DFT results

According to DFT-PBEsol, hexagonal MoAl5 intermetallic (space group P6_322) has a density of states within about 0.4 eV of the Fermi level of 0.193 states/eV per atom.
At the r2SCAN+D3(BJ)-ATM level, the (001) surface of monoclinic RbSbO2 (space group C2/c) (9.3 Å thick) shows an electron affinity of 2.0 eV.
According to CAM-B3LYP, orthorhombic hafnium zirconium titanium sulfide (HfZr2TiS8) (space group C222) has a calculated band gap of 3.5 eV.
At the DFT-r2SCAN level, a P_i^{0} center in orthorhombic Al3PAsSb (space group C222_1) (24 atoms per supercell) shows a largest shift of a host atom of 1.104 Å.
According to r2SCAN+rVV10, a Co_Ga^{0} center in tetragonal V2CoGa intermetallic (space group P4/mmm) (32 atoms per supercell) has a density of states within about 0.4 eV of the Fermi level of 0.978 states/eV per atom.
According to DFT-PBEsol, Co3NiAg2Sb8 (space group Cm) has a density of states within about 0.4 eV of the Fermi level of 0.540 states/eV per atom and an energy of mixing from Co2AgSb4 and Ni2AgSb4 in the R-3m structure of 9.125 meV/atom.
According to DFT-r2SCAN, a V_O^{0} center in cubic barium ruthenium aluminum oxide (Ba2RuAlO6) (space group Fm-3m) (30 atoms per supercell) (remark: not the ground state; doubtful: two programs disagree under PBEsol) has a net spin moment of the cell of 9 μB and a largest spin moment on one atom of 2.389 μB.
At the BEEF-vdW level, monoclinic NbOBrI2 (space group C2) (remark: doubtful: it includes the strain energy of another functional's geometry) shows a formation energy of -1.4 eV per atom.
According to HSEsol, an Ir_Pt center in Cu3Au-type MnPt3 (Ir doping level: 8.33%) has a density of states within about 0.4 eV of the Fermi level of 0.500 states/eV per atom, a spin polarisation near the Fermi level of 14.23 %, a net spin moment of the cell of 18.67 μB and a largest spin moment on one atom of 4.265 μB.
At the TM level, a Sn_Sb center (site 1 of 3) in monoclinic ordered AlAs0.5Sb0.5 (space group Cm) (substituted fraction x = 1/8) shows a density of states within about 0.4 eV of the Fermi level of 0.330 states/eV per atom.
According to DFT-PBEsol, Ru substituting for In (site 1 of 4) in In8P7As (space group Pmmm) (1 in 16) has a density of states within about 0.4 eV of the Fermi level of 0.477 states/eV per atom.
At the DFT-r2SCAN level, monoclinic manganese cobalt iridium silicide (Mn3CoIr2Si6) (space group C2/m) shows a formation energy of -0.3 eV per atom.